DFT results

DFT-r2SCAN run on interstitial H in amorphous InGaZnO4 of low density (5.24 g/cm³), mean over O sites bonded to 1 In + 3 Zn (remark: a learned potential made the glass; not checked against measurements) finished: energy referenced to the average over O sites, charge +1 = -0.05 eV